Formula, Case, Functional, Remark, Zn 1s XPS binding energy shift (initial-state approximation) referenced to the mean of all Zn sites in the defect-free film [eV], Initial-state zinc 1s core-electron binding energy minus that of the same atom without the defect [eV]
"a-InGaZnO4 (low density, 4.75 g/cc)", "Zn atom (bonded to 4 O; 3.98 Å from the defect) at an O vacancy holding one H (charge +1; as H on metal; the missing O was bonded to 2 In and 1 Ga; nearest metals Ga at 1.8 Å, In at 2.3 Å, In at 2.7 Å, Zn at 3.2 Å and In at 3.5 Å)", r2SCAN, "not checked against measurements; a learned potential made the glass; without the cell's charged background, about 0.2 eV higher per unit of positive charge; with the core hole its sign may differ", 0.40, 0.06